{"compound": "HoCoGa intermetallic", "space_group": "Pnma", "system": "(100) surface, Ho-terminated, with Co beneath", "method": "r²SCAN", "scalar surface stress ½ Tr f (positive if tensile) [N/m]": 1.3}